Calculated properties

crystal, symmetry, system, method, result
rhombohedral hafnium indium nitride Hf2InN, #160, -, DFT (PBEsol), lowest zone-center optical phonon frequency (negative if imaginary) 79.06 cm-1; phonon-induced electrical resistivity parallel to the basal plane at 300 K 18.52 micro-ohm cm; e-ph resistivity at 300 K (I ∥ c) 44.23 micro-ohm cm; electron-phonon coupling constant λ 0.324; electronic MFP λ_e (T = 300 K) 7.748 nm
cubic lanthanum oxide La4O, #221, -, vdW-DF3-opt2, lowest zone-center optical phonon frequency (negative if imaginary) 78.75 cm-1
wurtzite MgTe, -, "+1.5% biaxial strain in (0001), no Poisson relaxation", PET-OMAD-S+D3(BJ) (machine-learned potential), lowest zone-center optical phonon frequency (negative if imaginary) 33.49 cm-1
trigonal Hg4STe3, #156, -, MACE-MPA-0 (machine-learned potential), lowest zone-center optical phonon frequency (negative if imaginary) 19.35 cm-1
tetragonal Pb3SeSnTe3, #123, "biaxial ε_∥ = +3%, (001) plane", PET-OMat-S (machine-learned potential), lowest zone-center optical phonon frequency (negative if imaginary) -63.88 cm-1
MgBi4O8, P-1, "+2% biaxial strain in the (001) plane, other dimensions held", PET-OMAD-S+D3(BJ) (machine-learned potential), lowest zone-center optical phonon frequency (negative if imaginary) 51.73 cm-1
tetragonal BiSb3Sc4Te4, #107, -, PET-OMat-S (machine-learned potential), lowest zone-center optical phonon frequency (negative if imaginary) 43.46 cm-1
trigonal AlGa5N2P4, #156, fixed Ga5AlN2As4 cell, DFT (PBEsol), lowest zone-center optical phonon frequency (negative if imaginary) 50.37 cm-1